At the GGA-PBEsol level, Fr2ZnCdI6 (francium zinc cadmium iodide) (space group No. 164) shows a conduction-band effective mass of 0.53 m0.

At the TM level, the Sc-Hf-Pt compound ScHf2Pt3 (space group No. 123) shows a density of electronic states g(E) within roughly 0.2 eV on either side of the Fermi level of 0.785 states/eV per atom.